When Ni(111) with adsorbed SiH2 is calculated with optB88-vdW//rev-vdW-DF2 (remark: the same calculation in rev-vdW-DF2 missed its lab check), the formation energy relative to SiH4(g) and H2(g) is -1.29 eV.

We ran PBE0-D3(BJ)//ωB97X-D3(BJ) on gaseous IrI(CO) (name: carbonyliodoiridium) (remark: not checked against measurements; a ground state's spin is unsure) and found that its vertical ionization potential is 8.82 eV, its adiabatic ionization energy is 8.65 eV and its electron affinity (adiabatic) is 3.22 eV.

When TaSi2-on-TaSi2(10-12) thermal ALD (Si-terminated starting surface, TaF5 pulse, then SiCl4 pulse, then H2 pulse) (doses: 10 Pa for 2 s then 100 Pa for 10 s then 100 Pa for 10 s, with 5 s purges) is calculated with a mean-field microkinetic model on rev-vdW-DF2 (worse than guessing on published processes) (remark: this model missed its lab check; some by-products' volatility is assumed; no growth of TaSi2; that may be false, as this functional puts deposition too far uphill), the net Si atom uptake per ALD cycle at 200 °C is 0.00 atoms/nm², the net Ta atom uptake per ALD cycle at 200 °C is 0.00 atoms/nm², the net Si atom uptake per ALD cycle at 300 °C is 0.037 atoms/nm² and the net Ta atom uptake per ALD cycle at 300 °C is 0.062 atoms/nm².

We ran rev-vdW-DF2 on Ge in place of one Si atom 3.1 Å below the Si-terminated C54-TiSi2(111) surface (axes a < b < c) (remark: the clean surface is partly reconstructed) and found that its Ge height above the topmost atoms of the clean surface is -3.09 Å, its off-site displacement of Ge is 0.03 Å, its nearest Ge–Si separation is 2.56 Å, its nearest Ge–Ti separation is 2.56 Å, its net charge on germanium (Bader partitioning) is -0.57 e and its maximum host-atom displacement is 0.08 Å.

We ran DFT (r2SCAN) on an O atom (bonded to 1 In and 3 Zn; 3.94 Å from the defect) at an O vacancy (charge +2; the missing O was bonded to 3 In and 2 Zn; nearest metals Zn at 2.2 Å, In at 2.4 Å, In at 2.4 Å, Zn at 2.4 Å and In at 2.6 Å) in amorphous In-Zn oxide (In:Zn = 1:2) (remark: such values missed their lab check; a learned potential made the glass) and found that its nuclear quadrupole coupling constant C_Q of ¹⁷O is 2.18 MHz and its electric-field-gradient (EFG) asymmetry η is 0.86.

We ran transition-state theory on rev-vdW-DF2//r2SCAN+rVV10 on the reaction Sn (second layer) + Si (top layer) → Sn (top layer) + Si (second layer) (direct exchange between the top two layers; the two bonded atoms swap places directly, with no adatom or vacancy to help) on strained Si(001)-2x1:H (−1.5% in-plane, negative for compression) (2.29 nm² surface cell) (remark: not checked against measurements) and found that its log10 of the rate coefficient for crossing the barrier, in s⁻¹, at 400 °C is -5.2, its log10 of the rate coefficient for crossing the barrier, in s⁻¹, at 600 °C is -0.8, its log10 of the rate coefficient for crossing the barrier, in s⁻¹, at 800 °C is 2.0 and its log10 of the rate coefficient for crossing the barrier, in s⁻¹, at 1000 °C is 3.9.

When a recoiling C atom in C (space group Fd-3m) (bonded to 4 C, 184-atom cell at 0 K, kicked along [-0.04 -0.73 1], 35° from pointing at a bonded neighbour, on a line that passes 0.4 Å from the C atom 2.5 Å ahead, one trajectory after a recoil of 27.1 eV) is calculated with r2SCAN molecular dynamics, the E_pot(t = 24.36 fs) − E_pot(perfect crystal) is 21.93 eV, the E_pot(t = 36.13 fs) − E_pot(perfect crystal) is 20.91 eV, the E_pot(t = 55.35 fs) − E_pot(perfect crystal) is 20.48 eV, the E_pot(t = 81.18 fs) − E_pot(perfect crystal) is 16.63 eV, the E_pot(t = 122.09 fs) − E_pot(perfect crystal) is 15.99 eV and the E_pot(t = 180.07 fs) − E_pot(perfect crystal) is 12.40 eV.

We ran DFT (PBEsol) on P on Ag's site in Ag (space group Fm-3m) (remark: this method missed its lab check) and found that its V_rel is -1.1 Å³, its rate of change of formation energy with (111) in-plane biaxial tensile strain is 9 meV/% and its dE_f/dε (uniaxial stress ∥ [100], tensile ε > 0) is 1 meV/%.

When the reaction Mo(CO)6 → Mo(CO)5* + CO at a full inhibitor layer of isopropanol (bound by iPrOH + OH* → C3H7O* + H2O; 3.6 per nm²), less one molecule per cell, on amorphous Al2O3 with 7.2 OH per nm² (1.11 nm² cell) is calculated with ωB97M-V//r2SCAN+rVV10 (remark: not checked against measurements; one patch of a glass that a learned potential made; the slab has a lower form), the transition-state level, with the zero of energy at the separated reactants is 0.84 eV, the activation barrier from the adsorbed state is 1.61 eV, the ΔE, separated reactants → adsorbed products is 0.42 eV and the reaction energy including product desorption, relative to the separated reactants is 0.52 eV.

When the gas-phase abstraction SiH(CH3)3 + O → SiH(CH2)(CH3)2 + OH is calculated with ωB97M-V//ωB97X-D3(BJ), the ΔHr(T = 298 K) is -5.7 kJ mol⁻¹, the ΔG of reaction at 100 °C and 1 bar is -20.8 kJ mol⁻¹, the ΔG of reaction at 200 °C and 1 bar is -24.8 kJ mol⁻¹, the ΔG of reaction at 300 °C and 1 bar is -28.9 kJ mol⁻¹ and the ΔG of reaction at 400 °C and 1 bar is -33.0 kJ mol⁻¹.

We ran PBE0-D3(BJ)//ωB97X-D3(BJ) on the gas-phase electron-impact dissociative ionization InCl2(NSi2H6) + e⁻ → Cl⁺ + InCl(NSi2H6) + 2e⁻ (remark: not checked against measurements) and found that its thermodynamic energy threshold E_thr at 0 K is 16.70 eV.

When the first transition state in the aqueous cleavage of the B-N bond of B(NH2)(OH)-NHB(NH2)2 (a cluster model of boron nitride) by HF2⁻ (3 further explicit waters, etchant at 1 mol/L, associative path; at this point: B-F forms) is calculated with B3LYP-D4/C-PCM, the B–N(leaving group) distance is 1.427 Å, the magnitude of the imaginary wavenumber is 153 1/cm, the interatomic distance r(B-F) for the developing bond is 2.201 Å and the angle between the forming bond and the leaving-group bond is 103 degrees.

When the gas-phase electron-impact dissociative ionization TaH3 + e⁻ → H⁺ + TaH2 + 2e⁻ is calculated with CCSD(T)//ωB97X-D3(BJ) (remark: not checked against measurements; a ground state's spin is unsure), the thermodynamic energy threshold E_thr at 0 K is 16.80 eV.

We ran HSE06 ΔSCF on r2SCAN geometries on an In atom (with a share of the trapped electrons; neighbours O at 2.13, 2.20, 2.21 and 2.40 Å; nearest metal Ga at 2.66 Å; 1.93 Å from the defect) at an O vacancy (charge 0; the missing O was bonded to 1 In and 2 Ga; nearest metals Ga at 1.4 Å, In at 1.9 Å, Ga at 2.0 Å, In at 3.5 Å and In at 3.6 Å) in In-Ga-Zn oxide (amorphous, 4:1:1 metal atomic ratio) (remark: not checked against measurements; a learned potential made the glass) and found that its core-electron binding energy shift ΔCEBE of In 3d from the In mean in the defect-free film is -0.50 eV.

We ran scalar-relativistic r2SCAN on the magnesium–phosphorus neutral-atom pair in isolation (lowest state identified, spin-unrestricted SCF) and found that its Nα − Nβ at R = 1.8 Å is 1, its Nα − Nβ at R = 2 Å is 1 and its Nα − Nβ at R = 2.2 Å is 1.

We ran r2SCAN + T-matrix and Boltzmann transport on a magnesium dopant on a gallium site (Mg_Ga) in zincblende GaP (q = -1, n_def = 1 × 10²⁰ cm⁻³, no scattering by free carriers) (remark: this method missed its lab check on dopants that give free carriers; the defect's scattering is probably a little low) and found that its mean defect-induced phonon scattering rate at 0.5 THz is 0.011 ns⁻¹, its mean defect-induced phonon scattering rate at 1 THz is 0.18 ns⁻¹, its mean defect-induced phonon scattering rate at 1.5 THz is 1.0 ns⁻¹, its mean defect-induced phonon scattering rate at 2 THz is 4.6 ns⁻¹ and its mean defect-induced phonon scattering rate at 3 THz is 27 ns⁻¹.